HSE06 ΔSCF on r²SCAN+rVV10 geometries predicts that a surface Hf atom (bonded to 6 O, and to N of the adsorbate; 1.5 Å below the adsorbate-free surface's top heavy atom) beside intact adsorbed ZrCp(NMe2)3 on OH-terminated m-HfO2(-111) (terminal OH: 2.3 nm⁻², bridging OH: 2.3 nm⁻²) (surface coverage 0.76 nm⁻²) (remark: its lab check passed, but had no case like this; its calibration, in a metal, may not carry over; less sure for a transition metal in a compound) has a Hf 4f7/2 BE (vs. E_vac of the adsorbate-free surface, one-point calibration to experiment) of 21.43 eV.